Computed values

When La<sub>2</sub>CdPdO<sub>6</sub> (#14) is calculated with DFT-r2SCAN, the DOS effective mass m<sub>d</sub>* of the conduction band is 2.9 m_e, the effective density of states in the conduction band at 300 K is 1.2e+20 cm⁻³, the energy separation to the next conduction band is 0.00 eV, the effective mass of a hole (m*<sub>h</sub>) is 2.8 m_e, the valence-band density-of-states effective mass is 4.5 m_e and the 300 K effective density of valence-band states N<sub>V</sub> is 2.4e+20 cm⁻³.
When NaMgBO<sub>3</sub> (#15) is calculated with DFT-r2SCAN, the DOS effective mass m<sub>d</sub>* of the conduction band is 0.48 m_e, the effective density of states in the conduction band at 300 K is 8.4e+18 cm⁻³, the energy separation to the next conduction band is 2.32 eV, the effective mass of a hole (m*<sub>h</sub>) is 1.8 m_e, the valence-band density-of-states effective mass is 2.9 m_e and the 300 K effective density of valence-band states N<sub>V</sub> is 1.3e+20 cm⁻³.